Simulation summary

With PBE, we obtain for neutral Ge$_{Mg}$ in rhombohedral magnesium metagermanate (R32) (periodic cell with 40 atoms) an avg. 1NN radial relaxation around the defect (+ outward, − inward) of 0.119 Å and a largest displacement of a host atom of 0.184 Å.
Calculations on orthorhombic Sb$_{2}$SeSI$_{2}$ (Pmc2$_{1}$) with PET-MAD-S 1.6+D3(BJ) (machine-learned potential) yield a volume of 31.0 Å3/atom.
With LDA, we obtain for Mg$_{Si}$ (site 2 of 7) in monoclinic Ge$_{3}$Si$_{7}$ (Cm) (site fraction 1/21) a total spin magnetic moment of the cell of 0.000 μB and a maximum spin magnetic moment on a single atom of 0.000 μB.
With r2SCAN, we obtain for a (110) slab of tetragonal TaNbRu$_{2}$ (P4/mmm) (6.4-Å-thick slab) a surface energy of 2.54 J/m^2.
With r2SCAN, we obtain for the (010) surface of IrCu5Al4 (C2/m) (8.0 Å film) (remark: doubtful: it includes the strain energy of another functional's geometry) a surface energy of 1.49 J/m^2.
With PBEsol, we obtain for the (001) surface of Co2NiCu2 (Immm) (12.4 Å film) a WF of 4.35 eV.
With PBE, we obtain for Sb$_{Si}$ (site 4 of 5) in monoclinic Si$_{5}$Ge$_{3}$Sn$_{2}$ (Cm) (site fraction 1/15) a cell parameter a of 7.174 Å, a lattice parameter b of 4.126 Å, a length of lattice vector c of 16.95 Å, an average distance from the dopant site to its 4 nearest neighbors of 2.740 Å and a lattice volume change on a per-atom basis of 2.299 %.
With PET-MAD-S 1.6+D3(BJ) (machine-learned potential), we obtain for Cs2Tl2Cl3F3 (R3m) a volume of 27.0 Å3/atom.
Calculations on a (111) slab of fluorite-type AuGa$_{2}$ (14.3-Å-thick slab) with PBEsol yield a WF of 4.30 eV.
With r2SCAN, we obtain for a (11$\bar{2}$0) slab of rhombohedral copper chromium disulfide (R3m) (5.2-Å-thick slab) (remark: doubtful: it includes the strain energy of another functional's geometry) a surface energy of 0.81 J/m^2.
With PBE, we obtain for a sheet of In$_{6}$Te$_{3}$SeS$_{2}$ a mixing enthalpy ΔH$_{mix}$ with respect to In$_{3}$Se$_{2}$S and In$_{3}$Te$_{2}$S in the same 2D structure of -1.561 meV atom⁻¹.
With PBEsol, we obtain for ScInGa2O6 (P3m1) a cell parameter a of 3.315 Å and a length of lattice vector c of 12.16 Å.
Calculations on Sn2GeSiO8 (C2) with LAK yield a conduction-band effective mass of 0.47 m₀.
With r2SCAN, we obtain for rhombohedral Cs$_{4}$BaBr$_{6}$ (R$\bar{3}$c) (remark: doubtful: it includes the strain energy of another functional's geometry) a heat of formation of -2.26 eV/atom.
Calculations on HfTiS4 (P21212) with HSEsol yield a calculated energy band gap of 1.19 eV.
With LDA, we obtain for triclinic Zn$_{4}$SnGeSi$_{2}$N$_{8}$ (P1) a conduction-band effective mass of 0.22 m₀.
With LDA, we obtain for a (110) slab of tetragonal zirconium(IV) silicate (I4$_{1}$/amd) (4.6-Å-thick slab) an E$_{vac}$ − E$_{CBM}$ of 4.13 eV.
With PBE+D3(BJ), we obtain for a 2D sheet of NbMo₂ReS₈ (#6) (1 layer) an energy of cleavage of 0.54 J/m^2.
Calculations on a sheet of Sc$_{2}$Sb$_{2}$Se$_{2}$STe$_{3}$ with PBEsol yield a heat of formation of -0.79 eV/atom.
With PBEsol, we obtain for neutral P$_{As}$ (site 1 of 3) in monoclinic Ga$_{6}$NP$_{2}$As$_{3}$ (Cm) (36-atom supercell, elemental reference states) (remark: doubtful: it includes the strain energy of another functional's geometry) an energy of formation of -0.26 eV.
Calculations on C$_{N}$ (next to 6 Ti) in tetragonal ZrTi$_{3}$Nb$_{2}$N$_{6}$ (P4/mmm) (C doping level: 4.17%) with PBEsol yield an average DOS within approximately ±0.4 eV of the Fermi level of 0.410 states/eV per atom.
Calculations on Mn$_{Cr}$ in MnP-type chromium(III) phosphide (site fraction 1/16) with PBEsol yield a cell parameter a of 5.279 Å, a lattice parameter b of 3.011 Å, a length of lattice vector c of 5.885 Å, an average distance from the dopant site to its 6 nearest neighbors of 2.309 Å and a lattice volume change on a per-atom basis of -0.307 %.
Calculations on EuB6 (Pm-3m) with r2SCAN+D4 yield a maximum spin magnetic moment on a single atom of 6.731 μB.
With PET-OMat-S (machine-learned potential), we obtain for neutral P$_{Cr}$ in hexagonal WCr$_{2}$P$_{3}$ (P$\bar{6}$m2) (24-atom supercell, elemental reference states) an energy of formation of 3.37 eV.